First-principles data

At the DFT (r2SCAN) level, BeZnGe2As4 (space group I-4) (+0.5% uniaxial deformation along [110]) shows a strain energy per atom of 0.209 meV per atom and a uniaxial stress σ (positive in tension) of 0.632 GPa. According to rSCAN, rock-salt PbSe (space group Fm-3m) (-2.4% uniaxial strain along [111]) has a strain energy per atom of 2.594 meV per atom and a uniaxial stress σ (positive in tension) of -1.142 GPa. According to rVV10, Bi2S2Te (space group C2/m) (-0.75% uniaxial deformation along [100]) (remark: doubtful: it relaxed to a cell whose proportions differ from the given one's by over 8%) has a strain energy per atom of 0.271 meV per atom and a uniaxial stress σ (positive in tension) of -0.394 GPa. According to r²SCAN+D4, trigonal selenium (space group P3_121) (-3% (10-10) biaxial strain, out-of-plane dimension fixed) has a strain energy per atom of 12.37 meV per atom and a mean in-plane stress σ_∥ (positive = tensile) of -2.436 GPa. At the MACE-MPA-0 (machine-learned potential) level, SnGe6C (space group P3m1) (+2.25% uniaxial deformation along [0001]) shows a strain energy per atom of 3.060 meV per atom and a uniaxial stress σ (positive in tension) of 1.986 GPa. According to r²SCAN+D4, cristobalite-type PNO (space group I2_12_12_1) (+1.6% strain along [100], no Poisson relaxation) has a strain energy per atom of 1.323 meV per atom and a uniaxial stress σ (positive in tension) of 2.167 GPa. According to rVV10, HRhS2 (space group Pmn2_1) ((010)-plane biaxial strain: -2%) has a strain energy per atom of 6.817 meV per atom and a mean in-plane stress σ_∥ (positive = tensile) of -3.411 GPa. According to DFT-PBEsol, 4H-silicon carbide (space group P6_3mc) ((0001)-plane biaxial strain: -1.2%) has a strain energy per atom of 5.932 meV per atom and a mean in-plane stress σ_∥ (positive = tensile) of -7.553 GPa. According to DFT-PBEsol, chalcopyrite copper gallium telluride (+3% uniaxial deformation along [110]) has a strain energy per atom of 5.227 meV per atom and a uniaxial stress σ (positive in tension) of 2.061 GPa. At the rev-vdW-DF2 level, cristobalite-type germanium dioxide (space group P4_12_12) (-1.5% (100) biaxial strain, out-of-plane dimension fixed) shows a strain energy per atom of 1.338 meV per atom and a mean in-plane stress σ_∥ (positive = tensile) of -1.016 GPa. At the DFT-PBEsol level, RbK5P2 (space group P3m1) ((0001)-plane biaxial strain: +0.75%) shows a strain energy per atom of 0.452 meV per atom and a mean in-plane stress σ_∥ (positive = tensile) of 0.272 GPa. According to MACE-MPA-0 (machine-learned potential), Zr4AgGa (space group I422) (-0.8% uniaxial strain along [100]) has a strain energy per atom of 0.107 meV per atom and a uniaxial stress σ (positive in tension) of -0.206 GPa. At the PET-MAD-S 1.6 (machine-learned potential) level, γ′-TaCo3 (+1.5% (001) biaxial strain, out-of-plane dimension fixed) shows a strain energy per atom of 8.580 meV per atom and a mean in-plane stress σ_∥ (positive = tensile) of 7.640 GPa. At the DFT (r2SCAN) level, chalcopyrite lithium indium telluride (space group I-42d) ((110)-plane biaxial strain: +1.6%) shows a strain energy per atom of 2.576 meV per atom and a mean in-plane stress σ_∥ (positive = tensile) of 0.764 GPa. According to SevenNet-0+D3(BJ) (machine-learned potential), ZnSiSb2 (space group I-42d) (+0.5% biaxial strain in the (100) plane) has a strain energy per atom of 0.104 meV per atom and a mean in-plane stress σ_∥ (positive = tensile) of 0.142 GPa. According to optB88-vdW, Pb4SSe2Te (space group P2/m) ((001)-plane biaxial strain: +1.6%) has a strain energy per atom of 3.264 meV per atom and a mean in-plane stress σ_∥ (positive = tensile) of 1.023 GPa.